Computed values

- AuZn in P-6m2: HSE12s (remark: without LO-TO splitting) highest zone-center phonon 148 cm-1
- cubic Sr2Pd in #225: LDA (remark: without LO-TO splitting) highest zone-center phonon 134 cm-1
- monoclinic Zr2PbGeS6Se2 in #8, (100)-plane biaxial strain: -0.5%: PET-MAD-S 1.6+D3(BJ) (machine-learned potential) (remark: without LO-TO splitting) highest zone-center phonon 524 cm-1
- cubic MgPtCuSn in #216: r2SCAN (remark: without LO-TO splitting) highest zone-center phonon 250 cm-1